Simulation summary

optB88-vdW//rev-vdW-DF2 run on adlayer of CH3CH(CH2)CH3 on Al/Cu-terminated η2-CuAl(001) (axes b < c < a), 1.23 nm² cell (remark: not checked against measurements) finished: adsorbate formation energy averaged over the layer, 0.8 nm⁻², with chemical potentials set by CH4(g) and H2(g) = 1.58 eV, adsorbate formation energy averaged over the layer, 1.6 nm⁻², with chemical potentials set by CH4(g) and H2(g) = 1.56 eV, adsorbate formation energy averaged over the layer, 2.4 nm⁻², with chemical potentials set by CH4(g) and H2(g) = 1.58 eV, adsorbate formation energy averaged over the layer, 3.2 nm⁻², with chemical potentials set by CH4(g) and H2(g) = 1.59 eV, adsorbate formation energy averaged over the layer, 4.1 nm⁻², with chemical potentials set by CH4(g) and H2(g) = 1.68 eV, adsorbate formation energy averaged over the layer, 4.9 nm⁻², with chemical potentials set by CH4(g) and H2(g) = 1.96 eV
r2SCAN+rVV10//rev-vdW-DF2 run on Me-amd/Ni2Al3(10-11) (Al-terminated), 1.21 nm² cell, Me-amd: N,N'-dimethylacetamidinate (remark: not checked against measurements) finished: Ē_f per adsorbate (θ = 0.8 nm⁻², zero of energy: CH4(g), NH3(g), H2(g)) = 2.29 eV, Ē_f per adsorbate (θ = 1.7 nm⁻², zero of energy: CH4(g), NH3(g), H2(g)) = 2.34 eV, Ē_f per adsorbate (θ = 2.5 nm⁻², zero of energy: CH4(g), NH3(g), H2(g)) = 2.43 eV, Ē_f per adsorbate (θ = 3.3 nm⁻², zero of energy: CH4(g), NH3(g), H2(g)) = 2.69 eV, Ē_f per adsorbate (θ = 4.1 nm⁻², zero of energy: CH4(g), NH3(g), H2(g)) = 3.27 eV
RPBE//rev-vdW-DF2 run on an adlayer of SiH on Si/Ti-terminated Ti5Si3(0001), 1.44 nm² cell (remark: not checked against measurements; the program warned about an electronic state) finished: adsorbate formation energy averaged over the layer, 0.7 nm⁻², with chemical potentials set by SiH4(g) and H2(g) = -0.44 eV, adsorbate formation energy averaged over the layer, 4.2 nm⁻², with chemical potentials set by SiH4(g) and H2(g) = -0.44 eV, adsorbate formation energy averaged over the layer, 13.9 nm⁻², with chemical potentials set by SiH4(g) and H2(g) = -0.03 eV
rev-vdW-DF2 run on CH3O-covered Ir(100), 1.19 nm² cell (remark: at best metastable in rev-vdW-DF2; a forced packing, past saturation) finished: Ē_f per adsorbate (θ = 11.8 nm⁻², zero of energy: CH4(g), H2O(g), H2(g)) = 1.68 eV
rev-vdW-DF2 run on atomic oxygen adsorbed on ZrAl3(110) (D0_23 structure, Al termination), 1.47 nm² cell (remark: not checked against measurements) finished: average formation energy per adsorbate at a coverage of 0.7 nm⁻², relative to gas-phase O2 = -4.30 eV
rev-vdW-DF2 run on Cp adlayer on aluminum-terminated NiAl(100), 1.0 nm² cell (remark: not checked against measurements) finished: adsorbate formation energy averaged over the layer, 1.0 nm⁻², with chemical potentials set by CH4(g) and H2(g) = 3.73 eV, adsorbate formation energy averaged over the layer, 2.0 nm⁻², with chemical potentials set by CH4(g) and H2(g) = 3.78 eV, adsorbate formation energy averaged over the layer, 3.0 nm⁻², with chemical potentials set by CH4(g) and H2(g) = 3.83 eV, adsorbate formation energy averaged over the layer, 4.0 nm⁻², with chemical potentials set by CH4(g) and H2(g) = 4.49 eV
RPBE//rev-vdW-DF2 run on CN-covered Rh(100), 1.16 nm² cell (remark: lies above a mixture of thinner and denser layers in rev-vdW-DF2) finished: Ē_f per adsorbate (θ = 7.7 nm⁻², zero of energy: CH4(g), NH3(g), H2(g)) = 2.67 eV, Ē_f per adsorbate (θ = 11.2 nm⁻², zero of energy: CH4(g), NH3(g), H2(g)) = 3.35 eV, Ē_f per adsorbate (θ = 12.0 nm⁻², zero of energy: CH4(g), NH3(g), H2(g)) = 3.52 eV
rev-vdW-DF2 run on acac overlayer on the mixed Al/Ru termination of RuAl(110), 1.77 nm² cell, acac: acetylacetonate (remark: not checked against measurements; a forced packing, past saturation) finished: Ē_f per adsorbate (θ = 3.9 nm⁻², zero of energy: CH4(g), H2O(g), H2(g)) = 4.52 eV